| crystal | system | method | remark | transition level below conduction band (0/-1) [eV] | transition level above valence band (0/-1) [eV] |
|---|---|---|---|---|---|
| amorphous InGaZnO4 with one O atom replaced by N | on O site, pre-defect bond distances to Ga/Zn/Zn = 1.83/1.93/1.96 Å | DD-PBE0 | a learned potential made the glass; not checked against measurements, and a related check on crystals missed; a single hole may be bound too weakly; one site in one model | 1.03 | 2.50 |